Crystal	Space group	System	Functional	Remark	Result
ordered TiSi₀.₅Ge₀.₅	C2/m	-	rSCAN	-	electronic density of states near the Fermi level (within about 0.4 eV) 0.568 states/eV per atom
ScIrAs	P6̄2m	S_As center (next to 6 Ir and 3 Sc), 16.7% S	vdW-DF-cx	-	electronic density of states near the Fermi level (within about 0.4 eV) 0.426 states/eV per atom
spinel cadmium ferrite	Fd3̄m	-	PBE	doubtful	electronic density of states near the Fermi level (within about 0.4 eV) 0.381 states/eV per atom
In₅NAs₄	Cm	V_As⁰ center (site 3 of 4), 30-atom cell	LDA	-	electronic density of states near the Fermi level (within about 0.4 eV) 0.153 states/eV per atom
ordered WGe₀.₇₅Si₁.₂₅	Amm2	Mo_W center (next to 2 Ge and 8 Si), 8.33% Mo	PBE	-	electronic density of states near the Fermi level (within about 0.4 eV) 0.184 states/eV per atom
Fe9CoPt2	P2/m	neutral Pt vacancy, 24-atom cell	r2SCAN	-	electronic density of states near the Fermi level (within about 0.4 eV) 0.504 states/eV per atom; spin polarization near E_F -47.87 %; M_tot per cell 56.55 μ_B; largest atomic spin magnetic moment 3.129 μ_B
HfZr₂N₂	P2/m	-	rSCAN	-	electronic density of states near the Fermi level (within about 0.4 eV) 0.394 states/eV per atom
MgAu₂Al	P6₃/mmc	Zn_Al center, 1 in 8	r2SCAN	-	electronic density of states near the Fermi level (within about 0.4 eV) 0.212 states/eV per atom
ScLiSn	F4̄3m	Pb_Li center, 1 in 8	PBEsol	-	electronic density of states near the Fermi level (within about 0.4 eV) 0.367 states/eV per atom
indium bismuthide	P4/nmm	-	r2SCAN+D3(BJ)	doubtful: it relaxed to a cell whose proportions differ from the given one's by over 8%	electronic density of states near the Fermi level (within about 0.4 eV) 0.273 states/eV per atom
lautite (CuAsS)	-	Asᵢ⁰ center, 24-atom cell	PBEsol	doubtful	electronic density of states near the Fermi level (within about 0.4 eV) 0.198 states/eV per atom
RuCu₂Al₆	P3̄m1	V_Ru⁰ center, 36-atom cell	r2SCAN	-	electronic density of states near the Fermi level (within about 0.4 eV) 0.343 states/eV per atom